First-principles data

When a Cl atom (bonded to Nb; Cl-Nb 2.27 Å) of intact adsorbed NbCl5 on Si(100)-(2×1) slab with one OH at the same end of every dimer in a row and one H at the opposite end (coverage = 0.85/nm2) is calculated with HSE06 ΔSCF on r²SCAN+rVV10 geometries (remark: its lab check passed, but had no case like this; the surface is metastable, as it has a lower form; less sure, as electrons probably drifted into a level that the hole pulls down), the Cl 2p3/2 binding energy (referenced to the vacuum level of the adsorbate-free surface, calibrated to one measured line) is 203.83 eV.

We ran PBEsol ΔSCF on r²SCAN+rVV10 geometries on a Cl atom (bonded to Zr, and to Hf of the surface; one of 2 alike) of intact adsorbed ZrCl4 on non-crystalline HfO2 carrying 6.7 fluorine atoms per nm² of surface (coverage = 0.84/nm2) (remark: its lab check passed, but had no case like this; one small patch, and a learned potential made the glass; the surface is metastable, as it has a lower form; a bond of the surface opens) and found that its Cl 2p3/2 binding energy (referenced to the vacuum level of the adsorbate-free surface, calibrated to one measured line) is 204.88 eV.

We ran PBEsol ΔSCF on r²SCAN+rVV10 geometries on a Cl atom (bonded to Nb; Cl-Nb 2.37 Å) of intact adsorbed NbCl5 on bare, unpassivated (0001) surface of the α polymorph of Al2O3 (coverage = 0.73/nm2) (remark: its lab check passed, but had no case like this; at best metastable, as a reacted form is lower; less sure, as electrons probably drifted into a level that the hole pulls down) and found that its Cl 2p3/2 binding energy (referenced to the vacuum level of the adsorbate-free surface, calibrated to one measured line) is 203.40 eV.